β-Mo₂HfO₈ was studied in PET-MAD-S 1.6 (machine-learned potential) (remark: without LO-TO splitting), where its highest zone-center phonon frequency equals 977 cm⁻¹. ordered PbS₀.₂Se₀.₄Te₀.₄ (No. 160) was studied in r2SCAN+SOC (remark: doubtful: the gap is so narrow that the bands may be crossed or inverted), where its theoretical band gap equals 0.11 eV. Within TM, Sr₃SeO₆ (No. 148) is found to have a volume of 13.9 Å³ per atom. Within r2SCAN+D3(BJ), SiBr4 (I-42m) is found to have a theoretical band gap of 4.66 eV. Within r2SCAN+rVV10, In3GaTe2SeS (Cm) (+4.5% shear strain between [001] and [010]) is found to have a theoretical band gap of 0.85 eV. Al₄InZn₃La₂ (No. 38) was studied in MACE-MPA-0 (machine-learned potential), where its bulk modulus equals 72 GPa. Within r2SCAN+D3(BJ), ordered SrSb₂.₅As₀.₅ (No. 8) is found to have a volume of 32.0 Å³ per atom. Within PET-OMAD-S (machine-learned potential), Au₄AgBa₂As₃ (No. 115) (at the lattice parameters of Ba₂AgAu₄Sb₃) (remark: without LO-TO splitting) is found to have a highest zone-center phonon frequency of 143 cm⁻¹. Within r2SCAN+D3(BJ), RuNO₂F₆ (No. 65) (under 6 GPa) (remark: without LO-TO splitting) is found to have a highest zone-center phonon frequency of 2464 cm⁻¹. Within r²SCAN, TaGaO₄ (No. 12) is found to have a lattice constant a of 12.49 Å, a lattice constant b of 3.803 Å, a lattice constant c of 6.599 Å, a density of 7.008 g/cm³, a mean distance to the nearest neighbour of 1.888 Å and a β of the conventional cell of 107.9 °. ordered AlAs₀.₂Sb₀.₈ (No. 8) was studied in PET-MAD-S 1.6+D3(BJ) (machine-learned potential), where its lowest optical phonon at the zone centre (negative if imaginary) equals 57.79 cm⁻¹. PtRh (No. 221) was studied in r²SCAN (remark: without LO-TO splitting), where its highest zone-center phonon frequency equals 167 cm⁻¹. Al₂Mg₂S₂Se₃ (No. 164) was studied in PBEsol+D3(BJ) (remark: without LO-TO splitting), where its highest zone-center phonon frequency equals 575 cm⁻¹. NbTl₂CsTe₄ (No. 121) was studied in PET-OMat-S+D3(BJ) (machine-learned potential), where its volume equals 38.2 Å³ per atom. Within HSE12, Sc2GaAlN4 (P4/mmm) (at 3 GPa) is found to have a theoretical smallest direct gap of 2.284 eV. Within PBEsol, AlB₂P₂Sb (No. 156) is found to have a lowest optical phonon at the zone centre (negative if imaginary) of 92.98 cm⁻¹, a mean lattice thermal conductivity at 300 K of 53.84 W/(m K), a lattice thermal conductivity across the c axis at 300 K of 61.77 W/(m K), a lattice thermal conductivity along the c axis at 300 K of 37.98 W/(m K) and a mean lattice thermal conductivity at 300 K with a single isotope of each element of 55.90 W/(m K). HfNb₃Ta₂C₆ (No. 156) was studied in LDA, where its volume equals 11.1 Å³ per atom. SnPbNa₂Cl₆ (No. 146) (-3% strain applied along the [0001] axis) was studied in r²SCAN, where its lattice constant a equals 7.358 Å, its lattice constant c equals 18.11 Å, its density equals 3.430 g/cm³, its mean distance to the nearest neighbour equals 2.729 Å, its shortest distance from Cl to its first shell of neighbours equals 2.702 Å and its longest distance from Cl to its first shell of neighbours equals 3.055 Å. Within WC, AuAlBa₂ (No. 38) is found to have a density of states within about 0.2 eV of the Fermi level of 0.767 states/eV per atom and a mean Fermi velocity of 3.071 10⁵ m/s. TiHf₂Se₆ (No. 164) was studied in rVV10 (remark: without LO-TO splitting), where its highest zone-center phonon frequency equals 255 cm⁻¹. Within HSE06, La₂P (No. 141) is found to have a formation energy of -1.11 eV per atom. Within r²SCAN, ordered In₀.₅Ga₀.₅P₀.₂₅As₀.₇₅ (No. 160) (under 1 GPa) is found to have a lattice constant a of 4.102 Å, a lattice constant c of 40.48 Å, a density of 5.278 g/cm³, a mean distance to the nearest neighbour of 2.475 Å, a shortest distance from In to its first shell of neighbours of 2.546 Å and a longest distance from In to its first shell of neighbours of 2.626 Å. Zn₂SnMgTe₄ (No. 12) was studied in PBEsol, where its bulk modulus equals 56 GPa. PCl3 (P63) (at 0.5 GPa) was studied in N12-SX, where its theoretical band gap equals 5.17 eV. Within PBEsol+SOC, VZrBr₆ (No. 162) is found to have a theoretical band gap of 0.44 eV. Within GW (G0W0@r2SCAN), KRbTe (No. 129) is found to have a theoretical band gap of 3.50 eV. Mg3Ga (Pm-3m) was studied in PBEsol, where its density of states within about 0.2 eV of the Fermi level equals 0.382 states/eV per atom, its mean Fermi velocity equals 10.23 10⁵ m/s, its shear modulus (Hill average) equals 23.94 GPa, its Young's modulus (Hill average) equals 60.95 GPa, its elastic constant C11 equals 71.60 GPa and its elastic constant C12 equals 31.37 GPa. ordered CrIn₀.₅Ga₀.₅O₄ (No. 44) was studied in r2SCAN+rVV10, where its formation energy equals -1.80 eV per atom. Within r²SCAN, Zr₂S (No. 194) (+1.5% strain applied along the [0001] axis) (remark: without LO-TO splitting) is found to have a highest zone-center phonon frequency of 309 cm⁻¹. Zn₆S₅Te (No. 8) (+2% strain applied along the [010] axis) was studied in PBEsol, where its theoretical band gap equals 0.93 eV. Al₂GaZnFe₂ (No. 38) was studied in r²SCAN, where its volume equals 12.5 Å³ per atom. Within B3PW91, PbSi₅ (No. 12) (under biaxial strain of +2.4% in the (001) plane, other dimensions fixed) is found to have a theoretical smallest direct gap of 1.066 eV.